Simulation summary

DFT (r2SCAN) run on an extra O atom in amorphous Ta50N32O18, mean over cells, at the highest saddle of the easiest endless path (remark: a learned potential made the glass) finished: distance from O to the nearest host atom = 1.95 Å, coordination number of O = 3.3
DFT (r2SCAN) run on an extra O atom in amorphous Ta4N, mean over cells, at the highest saddle of the easiest endless path (remark: a learned potential made the glass) finished: distance from O to the nearest host atom = 2.01 Å, coordination number of O = 4
DFT (r2SCAN) run on additional O atom in a-Ru₇₀Ta₃₀, avg. over cells, site of lowest energy (remark: a most stable site has a host atom moved to another place, and a lower one may have been missed; a learned potential made the glass) finished: distance from O to the nearest host atom = 2.07 Å, coordination number of O = 5
DFT (r2SCAN) run on an extra O atom in amorphous Ti35Si22N43, mean over cells, at the most stable site (remark: a most stable site has a host atom moved to another place, and a lower one may have been missed; a learned potential made the glass) finished: distance from O to the nearest host atom = 1.77 Å, coordination number of O = 4.3
DFT (r2SCAN) run on an extra O atom in amorphous Ta4N5, mean over cells, at the most stable site (remark: a most stable site has a host atom moved to another place, and a lower one may have been missed; a learned potential made the glass) finished: distance from O to the nearest host atom = 2.01 Å, coordination number of O = 3
DFT (r2SCAN) run on additional O atom in a-W₃₆Si₁₄N₅₀, avg. over cells, site of lowest energy (remark: a learned potential made the glass) finished: distance from O to the nearest host atom = 1.63 Å, coordination number of O = 3.3
DFT (r2SCAN) run on additional O atom in a-Ta₅₀C₂₅N₂₅, mean over cells, at the highest saddle of the easiest endless path (remark: a learned potential made the glass) finished: distance from O to the nearest host atom = 1.97 Å, coordination number of O = 3